DFT results

We ran r2SCAN+D3(BJ)-ATM on RbAuF4 (space group Immm) and found that its formation energy from the elements is -1.96 eV per atom.

We ran DFT-PBEsol on SrY2O4 (space group Fd-3m) and found that its formation energy from the elements is -3.40 eV per atom.

When YAlO3 (space group P21/m) is calculated with DFT (LDA), the formation energy from the elements is -3.64 eV per atom. In experiments on YAlO3 (perovskite, Pnma), the formation enthalpy is -1813.4 kJ/mol (298 K).

When MgPb4S5 (space group R-3m) is calculated with DFT-HSE06, the formation energy from the elements is -0.73 eV per atom.